Calculated properties

When uranium monobismuthide (No. 166) is calculated with r2SCAN+rVV10, the orbital-resolved DOS at EF for U 6d (eV⁻¹ per U atom) is 0.22, the orbital-resolved DOS at EF for U 5f (eV⁻¹ per U atom) is 0.13, the orbital-resolved DOS at EF for Bi 6s (eV⁻¹ per Bi atom) is 0.00 and the orbital-resolved DOS at EF for Bi 6p (eV⁻¹ per Bi atom) is 0.032.